PBEsol ΔSCF on r²SCAN+rVV10 geometries run on β-Si₃N₄(0001) surface with 6.0 NH₂ and 6.0 NH groups per nm², surface N atom (bonded to H and Si, and to Ge of the adsorbate; accepting an H bond from N; 0.1 Å below the adsorbate-free surface's top heavy atom) beside intact adsorbed GeCl4, areal coverage of 0.67 per square nanometer (remark: its lab check passed, but had no case like this; a bond of the surface opens) finished: N 1s core-electron binding energy (CEBE) from the adsorbate-free substrate's vacuum level on a scale anchored to one measured line = 401.40 eV, N 1s binding energy shift relative to the substrate peak = 0.85 eV